DFT results

[DFT-HSE06] LaCo2SbAs (Fmm2) (remark: doubtful): mixing energy relative to LaCo2As2 and LaCo2Sb2 in the I4/mmm structure = 7.482 meV atom⁻¹